Calculated properties

With HISS, we obtain for neutral Pt_Se (site 1 of 2) in a sheet of ordered PtS0.5Se1.5 (calculated in a cell of 24 atoms) (remark: doubtful) an EA of 4.31 eV.

With rVV10, we obtain for As_Se (site 2 of 2) in SSe2 [P21, No. 4] (substitution level 1/24) a ΔE_sub of 0.50 eV.

With rev-vdW-DF2, we obtain for a (100) film of CaRuSn (about 9 Å thick (on the ordered crystal's own axes), with Sr for the outermost Ca) a density of states within about 0.2 eV of the Fermi energy of 0.789 states/eV per atom.

Calculations on Au_Pd in Al2Pd [Pnma, No. 62] (substitution level 1/8) with r²SCAN yield a density of states within about 0.4 eV of the Fermi energy of 0.220 states/eV per atom.

With DFT-LDA, we obtain for neutral S_Se in ordered PbS0.75Se0.25 [Fmm2, No. 42] (calculated in a cell of 32 atoms) a calculated maximum bandgap in the neighbourhood of the Fermi energy of 0.242 eV and a calculated energy gap between occupied and unoccupied states of 0.242 eV.

With r²SCAN+D3(BJ)-ATM, we obtain for N_O (site 3 of 4) in ordered Sn0.25Ge0.75O2 [P2/m, No. 10] (substitution level 1/32) a ΔE_sub of 4.25 eV.

With WC, we obtain for the (110) surface of Hf2NiZr [P4/mmm, No. 123] (6.7-Å-thick slab) a density of states within about 0.2 eV of the Fermi energy of 1.267 states/eV per atom.

With r²SCAN, we obtain for a neutral Mo vacancy (next to 7 Mo and 7 Nb) in Nb3Mo4 [R3m] (28-atom cell, Mo-rich) (remark: doubtful) a ΔEf of 4.62 eV.

Calculations on neutral Va_O (site 3 of 4) in Hf2NbO8Ti [P1, No. 1] (calculated in a cell of 36 atoms) with GGA-PBEsol yield an average outward displacement of the defect's nearest neighbors of -0.144 Å and a largest displacement of a host atom of 0.303 Å.

Calculations on Co substituting for Si (site 3 of 6) in GeSi3C [R3m] (1 in 18) with vdW-DF3-opt2 yield a density of states within about 0.4 eV of the Fermi energy of 0.183 states/eV per atom.

Calculations on the (100) surface of ordered InGaS2.5Se0.5 [C2, No. 5] (13.9-Å-thick slab) with r²SCAN (remark: doubtful: the cells may differ in a second way, such as a distortion that only some of them made, so their differences needn't come from the stated change) yield an ionization energy of 6.41 eV.

Calculations on ordered Sn0.4Si0.6 [Cm, No. 8] with rVV10 yield a density of states within about 0.4 eV of the Fermi energy of 0.096 states/eV per atom.

Calculations on the (110) surface of LiCl (lithium chloride) [P42/mnm, No. 136] (11.6-Å-thick slab) with GGA-PBEsol yield an E_surf of 0.54 J m-2.

With r²SCAN+SOC, we obtain for neutral Ga_La in GaLa2NY [P4/mmm, No. 123] (calculated in a cell of 30 atoms) a density of states within about 0.4 eV of the Fermi energy of 0.563 states/eV per atom.

Calculations on the (11-20) surface of Nb2Ru [P-3m1] (4.5 Å film) with GGA-PBEsol yield a density of states within about 0.2 eV of the Fermi energy of 1.120 states/eV per atom.

With HSE, we obtain for the (110) surface of OSr2Te [Cmcm, No. 63] (12.2-Å-thick slab) an E_surf of 0.63 J m-2.